We ran DFT-r2SCAN on Mg2Si5N8 (#4) and found that its ρ_calc is 2.91 g/cm³, its energy relative to competing phases is 132 meV/atom and its E_coh is 5.53 eV per atom.